DFT results

formula & symmetry & functional & remark & result \\
\hline
La$_5$Pd$_5$Au$_2$ & C2/m, #12 & r2SCAN & - & first-neighbor distance r(Pd–Pd) 2.75 angstrom; Pd–Au nearest-neighbor distance 2.76 angstrom; La–Pd nearest-neighbor distance 2.97 angstrom; La–Au nearest-neighbor distance 3.10 angstrom \\
Ca$_5$LaAg$_6$ & Cmmm, #65 & r2SCAN & - & real part of the relative permittivity at 633 nm -1.7; dielectric loss factor ε″ at 633 nm wavelength 11 \\
Ba$_2$LaGeS$_5$ & Cmc2$_1$, #36 & r2SCAN+rVV10 & - & formation energy from the elements -1.93 eV/atom \\
Li$_7$OsO$_6$ & P1, #1 & r2SCAN & - & binding energy per atom relative to free atoms (SOC included) 4.44 eV/atom \\
La$_4$Bi$_2$Te & I$\bar{4}$2d, #122 & r2SCAN+rVV10 & - & CIELAB lightness L* 61; a* (CIELAB colour) -6; b* (CIELAB color) -5; chroma (C*$_{ab}$) 8 \\
NbCoGa & P6$_3$/mmc, #194 & r2SCAN & - & real part of the relative permittivity at 633 nm -0.90; dielectric loss factor ε″ at 633 nm wavelength 27 \\
Y$_2$IrGa & P4/mmm, #123 & r2SCAN & - & mean Bader atomic volume of yttrium 15.1 Å3; mean Bader atomic volume of iridium 30.1 Å3; mean Bader atomic volume of gallium 24.4 Å3 \\
Li$_3$CuAt$_4$ & I$\bar{4}$2m, #121 & r2SCAN+rVV10 & - & electric field gradient V$_{zz}$ at Cu 0.022 ×10²¹ V/m²; η$_Q$(Cu) 0.00; magnitude of the Cu quadrupole coupling constant 0.119 MHz; maximum copper nuclear quadrupole resonance (NQR) frequency 0.059 MHz; electric field gradient V$_{zz}$ at At 28.5 ×10²¹ V/m²; η$_Q$(At) 0.08 \\
Pb2HgO2Br2 & C2/m & r2SCAN+rVV10 & - & average Bader charge of Pb 1.33 e; average Bader charge of Hg 0.90 e; average Bader charge of O -1.13 e; average Bader charge of Br -0.65 e \\
LiAgPdF5 & C2/c & r2SCAN & - & electric field gradient V$_{zz}$ at Li 0.044 ×10²¹ V/m²; η$_Q$(Li) 0.95; magnitude of the Li quadrupole coupling constant 0.042 MHz; maximum lithium nuclear quadrupole resonance (NQR) frequency 0.024 MHz; electric field gradient V$_{zz}$ at Ag 9.85 ×10²¹ V/m²; η$_Q$(Ag) 0.34 \\
rhombohedral SbSiTe3 & R-3 & r2SCAN+rVV10 & - & electric field gradient V$_{zz}$ at Te 28.5 ×10²¹ V/m²; η$_Q$(Te) 0.22 \\
PbBiO$_2$At & I4mm, #107 & r2SCAN & - & formation energy from the elements -1.13 eV/atom \\
Y$_3$Te$_2$S$_2$ & C2/m, #12 & r2SCAN+rVV10 & - & absorptive part of the interband relative permittivity at 0.5 eV 9.4; absorptive part of the interband relative permittivity at 0.75 eV 4.5; absorptive part of the interband relative permittivity at 1 eV 2.5; absorptive part of the interband relative permittivity at 1.25 eV 3.3; absorptive part of the interband relative permittivity at 1.5 eV 2.3; absorptive part of the interband relative permittivity at 2 eV 1.0 \\
C$_{10}$H$_{11}$N$_3$O$_2$ & P$\bar{1}$, #2 & r2SCAN+rVV10 & - & average Bader charge of C 0.13 e; average Bader charge of H 0.10 e; average Bader charge of O -0.54 e; average Bader charge of N -0.46 e \\
MnAu$_5$Sb & P4/mmm, #123 & r2SCAN & - & magnitude of the Mn spin magnetic moment with spin-orbit coupling 4.36 Bohr magnetons \\
K$_3$SnAs$_3$ & Cm, #8 & HSE06 & - & computed energy band gap 0.00 eV \\
Sr2IrPt3Ge4 & P-4m2 & r2SCAN & metallic, and in good metals electrons carry most of the heat & B/G 2.59; P-wave velocity V$_P$ 4.07 km/s; shear-wave speed c$_s$ 2.05 km/s; Debye-averaged speed of sound 2.30 km/s; Debye temperature (Θ$_D$) 256 K; minimal lattice thermal conductivity (k$_{min}$) 0.63 W m-1 K-1 \\
W$_4$MoCr & P4/mmm, #123 & r2SCAN & - & DOS at the Fermi level (SOC included) 0.47 per eV per atom \\
LaGaOSe$_2$ & Pca2$_1$, #29 & r2SCAN & - & magnitude of the Ga quadrupole coupling constant 31.8 MHz; maximum gallium nuclear quadrupole resonance (NQR) frequency 16.5 MHz; electric field gradient V$_{zz}$ at O 0.25 ×10²¹ V/m²; η$_Q$(O) 0.18; magnitude of the O quadrupole coupling constant 0.157 MHz; maximum oxygen nuclear quadrupole resonance (NQR) frequency 0.047 MHz \\
Hf4RuRh3 & P4/mmm & r2SCAN & - & reflectivity at 450 nm 35 %; reflectivity at 550 nm 37 %; reflectivity at 633 nm 48 %; reflectivity at 650 nm 49 % \\
Ba3Mg2In4 & C2/m & r2SCAN & - & absorptive part of the interband relative permittivity at 3 eV 11; absorptive part of the interband relative permittivity at 5 eV 4.3 \\
Fe$_2$RhIr$_9$ & P4/mmm, #123 & r2SCAN & - & Fe 3d partial density of states at the Fermi level per eV per Fe atom 0.52; Rh 4d partial density of states at the Fermi level per eV per Rh atom 1.00; Ir 5d partial density of states at the Fermi level per eV per Ir atom 0.85 \\
BaNiAs & Pnma & r2SCAN+rVV10 & - & product of resistivity and electron mean free path along the least favourable axis 90.8 ×10⁻¹⁶ Ω m² \\
TaPd$_5$As & P4/mmm, #123 & r2SCAN & - & product of resistivity and electron mean free path along the least favourable axis 21.4 ×10⁻¹⁶ Ω m² \\